r2SCAN+U gives BiFeO<sub>4</sub> in Cmmm an O vacancy formation energy E<sub>vac</sub> at the surface of 0.91 eV. r2SCAN predicts that MoSb2O8 in P2/c (element: O) has an O vacancy formation energy E<sub>vac</sub> at the surface of -0.70 eV. r2SCAN gives HfW<sub>2</sub>O<sub>8</sub> in P2<sub>1</sub>3 an O vacancy formation energy E<sub>vac</sub> at the surface of 4.55 eV. r2SCAN+U predicts that V2WO6 in P42/mnm (element: O) has an O vacancy formation energy E<sub>vac</sub> at the surface of 3.19 eV. r2SCAN+U predicts that V<sub>2</sub>Si<sub>4</sub>O<sub>13</sub> in C2 (element: O) has an O vacancy formation energy E<sub>vac</sub> at the surface of 6.00 eV. r2SCAN+U gives Li3FeO4 in P2/c (element: O) an O vacancy formation energy E<sub>vac</sub> at the surface of 0.92 eV. r2SCAN+U gives NaLa<sub>2</sub>FeO<sub>6</sub> in P2<sub>1</sub>/c (element: O, face: (1 0 1)) an O vacancy formation energy E<sub>vac</sub> at the surface of 0.57 eV. r2SCAN+U with 1.3 eV on Co predicts that CoVO<sub>4</sub> in Cmcm (element: O, u: Co 1.3) has an O vacancy formation energy E<sub>vac</sub> at the surface of 0.82 eV.